Computed values

isolated neutral H–Ar atom pair, head-on impact, CM-frame energies, lowest electronic state obtained | scalar-relativistic Hartree-Fock (remark: not checked against measurements) | distance of closest approach (at 1 eV) 1.799 Å | distance of closest approach (at 3 eV) 1.362 Å | distance of closest approach (at 10 eV) 0.904 Å | distance of closest approach (at 30 eV) 0.657 Å | distance of closest approach (at 100 eV) 0.4371 Å | distance of closest approach (at 300 eV) 0.2567 Å
an isolated pair of neutral C and Cu atoms, lowest electronic state found, head-on collision, by centre-of-mass energy | scalar-relativistic LDA (remark: not checked against measurements) | distance of closest approach (at 1 eV) 1.278 Å | distance of closest approach (at 3 eV) 1.219 Å | distance of closest approach (at 10 eV) 1.090 Å | distance of closest approach (at 30 eV) 0.914 Å | distance of closest approach (at 100 eV) 0.700 Å | distance of closest approach (at 300 eV) 0.527 Å
isolated neutral Li–Si atom pair, head-on impact, CM-frame energies, lowest electronic state obtained | scalar-relativistic Hartree-Fock (remark: not checked against measurements) | distance of closest approach (at 1000 eV) 0.2052 Å | distance of closest approach (at 3000 eV) 0.1073 Å
isolated neutral Te–Hg atom pair, head-on impact, CM-frame energies, lowest electronic state obtained | scalar-relativistic CCSD(T) (remark: not checked against measurements) | distance of closest approach (at 1 eV) 2.206 Å | distance of closest approach (at 3 eV) 2.039 Å | distance of closest approach (at 10 eV) 1.806 Å | distance of closest approach (at 30 eV) 1.563 Å | distance of closest approach (at 100 eV) 1.286 Å | distance of closest approach (at 300 eV) 1.039 Å
isolated neutral Be–Sb atom pair, head-on impact, CM-frame energies, lowest electronic state obtained | scalar-relativistic MP2 (remark: not checked against measurements) | distance of closest approach (at 1000 eV) 0.3717 Å | distance of closest approach (at 3000 eV) 0.2318 Å
isolated neutral As–In atom pair, head-on impact, CM-frame energies, lowest electronic state obtained | scalar-relativistic Hartree-Fock (remark: not checked against measurements) | distance of closest approach (at 1 eV) 2.151 Å | distance of closest approach (at 3 eV) 1.965 Å | distance of closest approach (at 10 eV) 1.697 Å | distance of closest approach (at 30 eV) 1.416 Å | distance of closest approach (at 100 eV) 1.130 Å | distance of closest approach (at 300 eV) 0.899 Å
isolated neutral Mn–Te atom pair, head-on impact, CM-frame energies, lowest electronic state obtained | scalar-relativistic ωB97M-V (remark: not checked against measurements) | distance of closest approach (at 1 eV) 1.935 Å | distance of closest approach (at 3 eV) 1.837 Å | distance of closest approach (at 10 eV) 1.646 Å | distance of closest approach (at 30 eV) 1.408 Å | distance of closest approach (at 100 eV) 1.121 Å | distance of closest approach (at 300 eV) 0.865 Å
isolated neutral K–Rb atom pair, head-on impact, CM-frame energies, lowest electronic state obtained | scalar-relativistic ωB97M-V (remark: not checked against measurements) | distance of closest approach (at 1000 eV) 0.546 Å | distance of closest approach (at 3000 eV) 0.3735 Å
isolated neutral Ti–Bi atom pair, head-on impact, CM-frame energies, lowest electronic state obtained | scalar-relativistic PBE0 (remark: not checked against measurements) | distance of closest approach (at 300 eV) 0.902 Å | distance of closest approach (at 1000 eV) 0.654 Å | distance of closest approach (at 3000 eV) 0.4659 Å
isolated neutral Ar–As atom pair, head-on impact, CM-frame energies, lowest electronic state obtained | scalar-relativistic ωB97M-V (remark: not checked against measurements) | distance of closest approach (at 1 eV) 2.523 Å | distance of closest approach (at 3 eV) 2.000 Å | distance of closest approach (at 10 eV) 1.609 Å | distance of closest approach (at 30 eV) 1.323 Å | distance of closest approach (at 100 eV) 1.023 Å | distance of closest approach (at 300 eV) 0.751 Å
isolated neutral He–Ca atom pair, head-on impact, CM-frame energies, lowest electronic state obtained | scalar-relativistic ωB97M-V (remark: not checked against measurements) | distance of closest approach (at 1000 eV) 0.2022 Å | distance of closest approach (at 3000 eV) 0.1027 Å
an isolated pair of neutral F and Na atoms, lowest electronic state found, head-on collision, by centre-of-mass energy | scalar-relativistic ωB97M-V (remark: not checked against measurements) | distance of closest approach (at 1 eV) 1.345 Å | distance of closest approach (at 3 eV) 1.292 Å | distance of closest approach (at 10 eV) 1.170 Å | distance of closest approach (at 30 eV) 0.978 Å | distance of closest approach (at 100 eV) 0.673 Å | distance of closest approach (at 300 eV) 0.4781 Å
isolated neutral Ni–Rh atom pair, head-on impact, CM-frame energies, lowest electronic state obtained | scalar-relativistic MP2 (remark: not checked against measurements; less sure, as one determinant describes the pair poorly; far from CCSD(T), as second order isn't enough) | distance of closest approach (at 1 eV) 1.619 Å
an isolated pair of neutral Co and Au atoms, lowest electronic state found, head-on collision, by centre-of-mass energy | scalar-relativistic r2SCAN (remark: not checked against measurements) | distance of closest approach (at 300 eV) 0.872 Å | distance of closest approach (at 1000 eV) 0.654 Å | distance of closest approach (at 3000 eV) 0.4783 Å
isolated neutral Ge–Ru atom pair, head-on impact, CM-frame energies, lowest electronic state obtained | scalar-relativistic ωB97M-V (remark: not checked against measurements) | distance of closest approach (at 1000 eV) 0.620 Å | distance of closest approach (at 3000 eV) 0.4482 Å
isolated neutral Al–Te atom pair, head-on impact, CM-frame energies, lowest electronic state obtained | scalar-relativistic PBE0 (remark: not checked against measurements) | distance of closest approach (at 1 eV) 1.832 Å | distance of closest approach (at 3 eV) 1.753 Å | distance of closest approach (at 10 eV) 1.582 Å | distance of closest approach (at 30 eV) 1.338 Å | distance of closest approach (at 100 eV) 1.032 Å | distance of closest approach (at 300 eV) 0.790 Å